DFT results

Crystal, Case, Functional, Remark, Result
amorphous ZrO2, "Pd on Zr's site, mean over sites", hybrid DFT (HSE06), this method missed its lab check; a learned potential made the glass, vertical level above valence band (charge -4 to -3) 2.38 eV; vertical level below conduction band (charge -4 to -3) 2.83 eV
amorphous Si0.69B0.31O0.83N0.68, -, r2SCAN+rVV10, a learned potential made the glass, electronic dielectric constant 2.82; static dielectric constant 5.21
amorphous Al0.4O0.6, "gallium incorporated on the aluminum site (GaAl), mean over sites", hybrid DFT (HSE06), this method missed its lab check; a learned potential made the glass, vertical level above valence band (charge +1 to 0) 2.39 eV; vertical level below conduction band (charge +1 to 0) 3.16 eV; vertical level above valence band (charge -1 to 0) 3.17 eV; vertical level below conduction band (charge -1 to 0) 2.29 eV; vertical level above valence band (charge -2 to -1) 2.29 eV; vertical level below conduction band (charge -2 to -1) 3.17 eV
"amorphous Ta2O5-Y2O3 (50 mol% Y2O3, balance Ta2O5)", -, r2SCAN+rVV10, a learned potential made the glass, mean Born charge (O) -2.39 e; mean Born charge (Ta) 5.60 e; mean Born charge (Y) 3.99 e